Calculated properties

clean (111) surface of copper, reaction RuO4 → RuO3* + O* at a full inhibitor layer of 1-hexyne (bound by BuCCH → C6H9* + ½ H2; 6.1 per nm²), less one molecule per cell,, surface cell area 1.48 nm², p = 10 Pa by transition-state theory on r²SCAN+rVV10 (remark: not checked against measurements; from a constrained structure, not a true saddle; the product can fall back, so it assumes a further step that takes 1 s; with estimated vibrations) -> lg(r_net / s⁻¹) per site, competing pathways excluded, T = 150 °C -3.6, lg(r_net / s⁻¹) per site, competing pathways excluded, T = 250 °C -2.8, lg(r_net / s⁻¹) per site, competing pathways excluded, T = 350 °C -2.2
clean (110) surface of tungsten, reaction [C5H14NSi]* + Hf(OtBu)4 → OtBu* + [C5H14NSi]Hf(OtBu)3* (Hf(OtBu)4 = tetrakis(tert-butoxo)hafnium) at a full inhibitor layer of (dimethylamino)trimethylsilane (bound by SiMe3(NMe2) → SiC5H14N* + ½ H2; 2.0 per nm²), surface cell area 1.48 nm², p = 10 Pa by transition-state theory on optB88-vdW//r²SCAN+rVV10 (remark: not checked against measurements; from a constrained structure, not a true saddle; the final products' energy is unknown; with estimated vibrations) -> lg(r_net / s⁻¹) per site, competing pathways excluded, T = 150 °C -29.2, lg(r_net / s⁻¹) per site, competing pathways excluded, T = 250 °C -25.1, lg(r_net / s⁻¹) per site, competing pathways excluded, T = 350 °C -22.2
bare Ru(0001), reaction [C5H9O2]* + Ru(tmm)(CO)3 → [C5H9O2]Ru(tmm)(CO)2* + CO (Ru(tmm)(CO)3 = tricarbonyl(trimethylenemethane)ruthenium) at a full inhibitor layer of pivalic acid (bound by tBuCOOH → C5H9O2* + ½ H2; 3.8 per nm²), less one molecule per cell,, 1.57 nm² cell, gas at 10 Pa by transition-state theory on optB88-vdW//r²SCAN+rVV10 (remark: not checked against measurements; from a constrained structure, not a true saddle; the products lie above the transition state; the separated products may be too high; with estimated vibrations) -> lg(r_net / s⁻¹) per site, competing pathways excluded, T = 150 °C -10.6, lg(r_net / s⁻¹) per site, competing pathways excluded, T = 250 °C -8.5, lg(r_net / s⁻¹) per site, competing pathways excluded, T = 350 °C -7.1
amorphous TiO2 with 4.1 OH per nm², reaction Ru(tmm)(CO)3 → Ru(tmm)(CO)2* + CO (Ru(tmm)(CO)3 = tricarbonyl(trimethylenemethane)ruthenium) at a full inhibitor layer of bis(dimethylamino)dimethylsilane (bound by SiMe2(NMe2)2 + H* → SiC4H12N* + C2H7N; 2.0 per nm²), less one molecule per cell,, 1.46 nm² cell, gas at 10 Pa by transition-state theory on r²SCAN+rVV10 (remark: not checked against measurements; one patch of a glass that a learned potential made; with estimated vibrations) -> lg(r_net / s⁻¹) per site, competing pathways excluded, T = 150 °C -13.2, lg(r_net / s⁻¹) per site, competing pathways excluded, T = 250 °C -10.8, lg(r_net / s⁻¹) per site, competing pathways excluded, T = 350 °C -9.2
amorphous SiO2 with 4.1 OH per nm², reaction O-H* + HfCp(OMe)3 → O-Hf(C5H5)(OMe)2* + MeOH (HfCp(OMe)3 = (cyclopentadienyl)trimethoxohafnium) at a full inhibitor layer of (dimethylamino)trimethylsilane (bound by SiMe3(NMe2) + H* → SiC3H9* + C2H7N; 2.8 per nm²), less one molecule per cell,, 1.45 nm² cell, gas at 10 Pa by transition-state theory on rev-vdW-DF2//r²SCAN+rVV10 (remark: not checked against measurements; one patch of a glass that a learned potential made; the slab has a lower form; with estimated vibrations) -> lg(r_net / s⁻¹) per site, competing pathways excluded, T = 150 °C -0.2, lg(r_net / s⁻¹) per site, competing pathways excluded, T = 250 °C -1.2, lg(r_net / s⁻¹) per site, competing pathways excluded, T = 350 °C -1.8
a-Si3N4 surface bearing 4.3 NH2 groups and 4.3 NH groups per nm², reaction [C5H7O2]* + HfCp(OMe)3 → OMe* + [C5H7O2]Hf(C5H5)(OMe)2 (HfCp(OMe)3 = (cyclopentadienyl)trimethoxohafnium) at a full inhibitor layer of acetylacetone (enol) (bound by Hacac + NH2* → C5H7O2* + NH3; 3.4 per nm²), less one molecule per cell,, surface cell area 1.16 nm², p = 10 Pa by transition-state theory on ωB97M-V//r²SCAN+rVV10 (remark: not checked against measurements; an unconfirmed saddle; its edge-sharing tetrahedra may be unusually reactive; one patch of a glass that a learned potential made; the slab has a lower form; with estimated vibrations) -> lg(r_net / s⁻¹) per site, competing pathways excluded, T = 150 °C -27.8, lg(r_net / s⁻¹) per site, competing pathways excluded, T = 250 °C -23.6, lg(r_net / s⁻¹) per site, competing pathways excluded, T = 350 °C -20.8
clean (110) surface of molybdenum, reaction Mo(PhEt)2 → Mo(PhEt)* + PhEt* (Mo(PhEt)2 = bis(ethylbenzene)molybdenum) at a full inhibitor layer of butylphosphonic acid (bound by BuPO3H2 → PC4H10O3* + ½ H2; 5.9 per nm²), less one molecule per cell,, surface cell area 1.54 nm², p = 10 Pa by transition-state theory on rev-vdW-DF2//r²SCAN+rVV10 (remark: not checked against measurements; a structure isn't fully relaxed; a surface atom is drawn up, over an unknown barrier; from a constrained structure, not a true saddle; its electronic state is in doubt; the final products' energy is unknown; the inhibitors move aside, over an unknown barrier; the reference layer relaxed to a lower form; with estimated vibrations) -> lg(r_net / s⁻¹) per site, competing pathways excluded, T = 150 °C -101.6, lg(r_net / s⁻¹) per site, competing pathways excluded, T = 250 °C -82.4, lg(r_net / s⁻¹) per site, competing pathways excluded, T = 350 °C -69.3
OH-terminated amorphous Al2O3 (7.2 OH nm⁻²), reaction C2H3O2* + H2 → AcOH + H* at a full inhibitor layer of acetic acid (bound by AcOH + OH* → C2H3O2* + H2O; 5.4 per nm²), surface cell area 1.11 nm², p = 10 Pa by transition-state theory on optB88-vdW//r²SCAN+rVV10 (remark: r2SCAN+rVV10 missed its lab check on layers' densities and losses; one patch of a glass that a learned potential made; the loss may only thin the layer; the reference surface relaxed to a lower form; the slab has a lower form) -> lg(r_net / s⁻¹) per site, competing pathways excluded, T = 150 °C -16.1, lg(r_net / s⁻¹) per site, competing pathways excluded, T = 250 °C -11.7, lg(r_net / s⁻¹) per site, competing pathways excluded, T = 350 °C -9.0, lg(r_net / s⁻¹) per site, competing pathways excluded, T = 450 °C -7.3
bare TiN(100) slab, reaction CoCp(CO)2 → Co(CO)2* + C5H5* (CoCp(CO)2 = dicarbonyl(cyclopentadienyl)cobalt), surface cell area 1.16 nm², p = 10 Pa by transition-state theory on rev-vdW-DF2//r²SCAN+rVV10 (remark: this method missed its lab check on sticking probabilities; a higher saddle may lie on the way; a lower path may exist; the adsorbed molecule has a nearly broken bond; the product can fall back, so it assumes a further step that takes 1 s; the saddle may be that of another motion) -> lg(r_net / s⁻¹) per site, competing pathways excluded, T = 150 °C -13.7, lg(r_net / s⁻¹) per site, competing pathways excluded, T = 250 °C -11.1, lg(r_net / s⁻¹) per site, competing pathways excluded, T = 350 °C -9.3, lg(r_net / s⁻¹) per site, competing pathways excluded, T = 450 °C -8.5
Si(100)-(2×1), with one H on each dimer atom, reaction Si-H* + HfCp(NMe2)3 → Si-NMe2* + HfH(C5H5)(NMe2)2 (HfCp(NMe2)3 = (cyclopentadienyl)tris(dimethylamido)hafnium), 1.18 nm² cell, gas at 10 Pa by transition-state theory on rev-vdW-DF2//r²SCAN+rVV10 (remark: this method missed its lab check on sticking probabilities; a lower path may exist; with estimated vibrations) -> lg(r_net / s⁻¹) per site, competing pathways excluded, T = 150 °C -9.2, lg(r_net / s⁻¹) per site, competing pathways excluded, T = 250 °C -7.9, lg(r_net / s⁻¹) per site, competing pathways excluded, T = 350 °C -7.0, lg(r_net / s⁻¹) per site, competing pathways excluded, T = 450 °C -6.3
amorphous HfO2 with 6.7 OH per nm², reaction Hf(NEtMe)4 → HfC12H32N4(H)* (in which the surface's O-H bond parts, with what it took from the surface in brackets; Hf(NEtMe)4 = tetrakis(ethylmethylamido)hafnium) at a full inhibitor layer of bis(dimethylamino)dimethylsilane (bound by SiMe2(NMe2)2 + H* → SiC4H12N* + C2H7N; 1.7 per nm²), 1.19 nm² cell, gas at 10 Pa by transition-state theory on r²SCAN+rVV10 (remark: not checked against measurements; a product has no bond to the surface, and might desorb; one patch of a glass that a learned potential made; the product can fall back, so it assumes a further step that takes 1 s; with estimated vibrations) -> lg(r_net / s⁻¹) per site, competing pathways excluded, T = 150 °C -12.0, lg(r_net / s⁻¹) per site, competing pathways excluded, T = 250 °C -13.6, lg(r_net / s⁻¹) per site, competing pathways excluded, T = 350 °C -14.7
OH-terminated a-WO3 (4.1 OH/nm²) as a model for tungsten native oxide, reaction O-H* + Ru(EtCp)(NC4H4) → O-Ru(EtCp)* + pyrrole (Ru(EtCp)(NC4H4) = (ethylcyclopentadienyl)(pyrrolyl)ruthenium), surface cell area 1.46 nm², p = 10 Pa by transition-state theory on HSE06-D3(BJ)//r²SCAN+rVV10 (remark: r2SCAN+rVV10 missed its lab check on sticking probabilities; one patch of a glass that a learned potential made) -> lg(r_net / s⁻¹) per site, competing pathways excluded, T = 150 °C 3.9, lg(r_net / s⁻¹) per site, competing pathways excluded, T = 250 °C 4.2, lg(r_net / s⁻¹) per site, competing pathways excluded, T = 350 °C 4.1, lg(r_net / s⁻¹) per site, competing pathways excluded, T = 450 °C 4.0